Simulation summary

crystal & symmetry & functional & calculated min. direct gap [eV] & expt. \\
\hline
Sr$_2$Si$_5$N$_8$ & Cc, monoclinic & HSE06 & 4.86 & Sr2Si5N8 (Pmn21): optical gap = 4.4 eV (approximate, reflection spectrum) \\